Computed values

| crystal | system | functional | enthalpy of mixing from the two-dimensional end members SnGeS2Se2 and SnGeS2Te2 of the same structure type [meV/atom] |
|---|---|---|---|
| SnGeS2TeSe | sheet | PET-MAD-S 1.6 (machine-learned potential) | 7.330 |